Calculated properties

ordered In0.5Ga0.25Al0.25Sb0.25As0.75 (Cm); DFT (PBE); energy of mixing from In2GaAlSb4 and In2GaAlAs4 in the Cm structure 31.23 meV/atom